First-principles data

## Ta₂Zr in Fd3̄m, cubic
r2SCAN results
CIELAB lightness L*: 80
CIE a*: -2
CIELAB yellow-blue coordinate b*: -4
CIELAB chroma C*: 4

## NiTb₃Ge₂ in Pnma, orthorhombic
r2SCAN results
K0: 81 GPa

## In₅CoCa in P4/mmm, tetragonal
r2SCAN results
magnetic moment per atom: 0.0 Bohr magnetons per atom

## Pd₅Se₄ in P2₁/c, monoclinic
r2SCAN results
average volume per atom: 19 Å³/atom

## SnAu₂Ba₂As in P6̄m2, hexagonal
r2SCAN results
elastic stiffness constant C11: 102 GPa
elastic stiffness constant C12: 53.0 GPa
elastic stiffness constant C13: 29.4 GPa
elastic stiffness constant C33: 61.6 GPa
elastic stiffness constant C44: 24.0 GPa

## BaCaGa3 in Cmcm
r2SCAN results
volume-normalized absorption cross section of a small nanosphere in water (400–700 nm): 18 μm²/μm³
volume-normalized absorption cross section of a small nanosphere in water (700–1350 nm): 6.2 μm²/μm³

## Ba₂B₁₀O₁₇ in P1̄, triclinic
r2SCAN results
electron effective mass me* at 22° to [110]: 0.64 m_e
electron effective mass me* at 14° to [101̄]: 0.74 m_e
electron effective mass me* at 19° to [11̄1]: 0.92 m_e

## AlPtTh in P6̄2m, hexagonal
r2SCAN results
K0: 129 GPa